First-principles data

DFT (PBEsol) predicts that Mg1 Pt1 Rh6 (C2/m, no. 12) has a volume of 14 Å³/atom.

DFT (r2SCAN) gives PtCu3 (P4/nmm) a volume of 13 Å³/atom.

HSE06+D3 predicts that GaAs5Se6Te3 (P3m1) has a volume of 24 Å³/atom.

HSE06+D3 predicts that C6H6S4 (P21) has a volume of 14 Å³/atom.